LaPt3Si (space group P4mm)
functional: the bands' velocities (r2SCAN, with PBEsol's spin-orbit correction)
Drude plasma frequency calculated with r2SCAN: 4.12 eV